trigonal Hg2O5PbSn [P3m1] was studied in LAK (remark: doubtful: it includes the strain energy of another functional's geometry), where its E_form equals -0.81 eV per atom. Ti2WPtSi4 [Pm] was studied in PBE, where its E_form equals -0.42 eV per atom. Within PBE+U, monoclinic Cr2O15Sr3Ti4 [C2] is found to have an E_form of -3.15 eV per atom. Within MACE-MPA-0 (machine-learned potential), SnGeSi6 [Pm] is found to have an E_form of 0.07 eV per atom. Zr3Sn3N8 [R3] was studied in BLYP (remark: doubtful: it includes the strain energy of another functional's geometry), where its E_form equals -0.67 eV per atom. Within PET-OMat-S (machine-learned potential), orthorhombic HfNiSi2 [Pmm2] is found to have an E_form of -0.43 eV per atom. Within LDA, MnZn2Te3 [Imm2] (remark: not the ground state; doubtful: it includes the strain energy of another functional's geometry) is found to have an E_form of -0.09 eV per atom. Within PET-MAD-S 1.6 (machine-learned potential), AuSb4 [Ccce] (remark: doubtful: it relaxed to a cell whose proportions differ from the given one's by over 8%) is found to have an E_form of 0.14 eV per atom. tetragonal vanadyl molybdate (VMoO5) [I4mm] was studied in revPBE, where its E_form equals -1.92 eV per atom. monoclinic GaLu4NbO10 [Cc] was studied in r2SCAN (remark: doubtful: it includes the strain energy of another functional's geometry), where its E_form equals -3.30 eV per atom. Nb7Ni6 [R-3m] was studied in SevenNet-0 (machine-learned potential), where its E_form equals -0.20 eV per atom. Within PBE, tetragonal CuSc2Si4Zn [P-4m2] (remark: doubtful: it includes the strain energy of another functional's geometry) is found to have an E_form of -0.39 eV per atom.